{"compound": "CrRhAs", "space_group": "P6̄2m", "system": "(101̄0)-oriented surface, slab thickness = 5.5 Å", "method": "AM05", "remark": "not the ground state; doubtful: it includes the strain energy of another functional's geometry", "specific surface energy [J/m²]": 1.67}